F⁻-induced Si–C bond scission in SiF$_3$–CH$_3$ (low-k SiCOH cluster model) in aqueous solution, 1 further explicit water, etchant at 1 mol/L, associative path
functional: ωB97M-V/SMD//B3LYP-D4
remark: this method missed its lab check; the vibrations don't confirm a saddle; with so few waters the separated reactants lie too high, so the etchant seems too reactive
electronic energy of the second transition state (formation of the Si–O bond) with respect to the isolated reactants: -62.0 kJ mol⁻¹